Calculated properties

1. Sr-Mg-Y compound Sr3Mg4Y (space group P4/mmm): DFT (PBEsol) lattice constant a 3.989 Å, lattice constant c 16.46 Å, density 2.847 g/cm³, mean distance to the nearest neighbour 3.457 Å